First-principles data

We ran HSEsol on ScGaO3 in R-3 (remark: doubtful: it includes the strain energy of another functional's geometry) and found that its energy relative to the composition-weighted average of Ga2O3 and Sc2O3 in their R-3 forms is -3.702 meV/atom.